Li₂CaNpCl₈ in P1̄, No. 2 was studied in r²SCAN+U, where its on-site magnetic moment m_Np equals 2.86 μB. Co₂TaIn in Fm3̄m, No. 225 was studied in r2SCAN, where its on-site magnetic moment m_Co equals 1.20 μB and its on-site magnetic moment m_Ta equals -0.13 μB. Within r2SCAN, Co₂Ge in Pnma, No. 62 is found to have an on-site magnetic moment m_Ge of -0.04 μB. Within r2SCAN, VRuRh₆ in P4/mmm, No. 123 is found to have an on-site magnetic moment m_V of 0.86 μB and an on-site magnetic moment m_Ru of 1.17 μB. Pd₁₄PtZn in Amm2, No. 38 was studied in r2SCAN, where its on-site magnetic moment m_Pt equals 0.36 μB. Ag₃CuBr₆ in P2₁/c, No. 14 was studied in r²SCAN+rVV10, where its on-site magnetic moment m_Cu equals 0.46 μB. Within r2SCAN, Na2NpGeO6 in P42/m is found to have an on-site magnetic moment m_Np of 0.84 μB. Within r²SCAN+U+rVV10, Tl₃MnCl₇ in P4/mbm, No. 127 is found to have an on-site magnetic moment m_Mn of 3.18 μB. Within r2SCAN, Ba₆ZnIn₂ in P4₂/mnm, No. 136 is found to have an on-site magnetic moment m_Zn of -0.18 μB and an on-site magnetic moment m_In of -0.08 μB. TiIrAl in P63/mmc was studied in r2SCAN, where its on-site magnetic moment m_Ti equals 0.38 μB. Within r²SCAN+U, CaPuV₂O₈ in I4̄m2, No. 119 is found to have an on-site magnetic moment m_Pu of 3.57 μB. Within r2SCAN, TiV₆Mo₅ in Cmmm, No. 65 is found to have an on-site magnetic moment m_Ti of 0.38 μB. Ba₂BiMnSe₅ in Cmc2₁, No. 36 was studied in r²SCAN+rVV10, where its on-site magnetic moment m_Mn equals 3.84 μB. Within r2SCAN, TaVMn₂Fe₂Ge₂ in P4̄m2, No. 115 is found to have an on-site magnetic moment m_Ta of -0.47 μB, an on-site magnetic moment m_V of -1.70 μB, an on-site magnetic moment m_Mn of 3.13 μB and an on-site magnetic moment m_Fe of 2.54 μB. NbNi4Zn in F-43m was studied in r2SCAN, where its on-site magnetic moment m_Ni equals 0.14 μB. EuMn2GeN in Cmcm was studied in r2SCAN, where its on-site magnetic moment m_Eu equals 6.54 μB and its on-site magnetic moment m_N equals -0.09 μB. Within r2SCAN, Zr₂Co₂Pt in P4/mbm, No. 127 is found to have an on-site magnetic moment m_Zr of -0.16 μB and an on-site magnetic moment m_Co of 1.10 μB. Rb4Ce3USe8 in R-3m was studied in r²SCAN+rVV10, where its on-site magnetic moment m_Ce equals 1.03 μB and its on-site magnetic moment m_U equals 2.70 μB. Within r2SCAN, CaMg₂NpO₆ in R3, No. 146 is found to have an on-site magnetic moment m_Np of 1.03 μB. Within r²SCAN+U, Ca3CmTi4O12 in Pm is found to have a Cm magnetic moment of 6.39 μB. Gd2VZnAs2O2 in P-4m2 was studied in r2SCAN, where its on-site magnetic moment m_V equals 2.24 μB. FeAuSb6 in C2/m was studied in r²SCAN+rVV10, where its on-site magnetic moment m_Fe equals 0.74 μB and its on-site magnetic moment m_Au equals 0.04 μB. Na₄Ce₃MnSe₈ in R3̄m, No. 166 was studied in r²SCAN+rVV10, where its on-site magnetic moment m_Ce equals 0.74 μB and its on-site magnetic moment m_Mn equals 4.51 μB. Co₂Al in P3̄m1, No. 164 was studied in r2SCAN, where its on-site magnetic moment m_Al equals -0.05 μB. Within r²SCAN+U, nickelpicromerite (K₂Ni(SO₄)₂·6H₂O) is found to have an on-site magnetic moment m_Ni of 1.73 μB. Within r2SCAN, Rb₂MgZn₃F₁₂ in R3̄m, No. 166 is found to have an on-site magnetic moment m_Zn of 0.23 μB. Within r2SCAN, Tl₂ScNb₆Cl₁₈ in R3̄, No. 148 is found to have an on-site magnetic moment m_Nb of 0.10 μB. Rb₂EuCl₄ in I4/mmm, No. 139 was studied in r²SCAN+rVV10, where its on-site magnetic moment m_Eu equals 6.82 μB. Within r²SCAN+U+rVV10, InCrBr₄ in Cccm, No. 66 is found to have an on-site magnetic moment m_Cr of 3.58 μB. Within r2SCAN, Ni2RhCu in I4/mmm is found to have an on-site magnetic moment m_Ni of 0.79 μB, an on-site magnetic moment m_Rh of 0.76 μB and an on-site magnetic moment m_Cu of 0.10 μB. CeCu₆O₈I in Fm3̄m, No. 225 was studied in r2SCAN, where its on-site magnetic moment m_O equals 0.03 μB. Tl₂Mn(SO₄)₂·6H₂O in P2₁/c, No. 14 was studied in r²SCAN+U+rVV10, where its on-site magnetic moment m_Mn equals 4.27 μB.